DFT results

Q: What does r2SCAN give for niobium on the silicon site at the undissociated 60° dislocation in Si (space group Fd-3m) (Burgers vector 1/2⟨110⟩, line along ⟨110⟩, glide plane (111), core structure: glide set, with a 5/7 ring and its core atoms paired along the line, one defect per 15.4 Å of line)?
A: The shortest interatomic distance from Nb in the bulk crystal (charge state 0) is 2.51 Å, the Löwdin partial charge of Nb in the bulk for the 0 charge state is 0.60 e, the Hirshfeld moment on the Nb atom in the bulk crystal (q = 0) is 0.73 μ_B and the relaxation volume in the bulk, charge state 0 is 10.0 Å^3.